Computed values

DFT-PBEsol predicts that MgZnTe2 (P-4m2) has a mean electron mass of 0.13 m_e.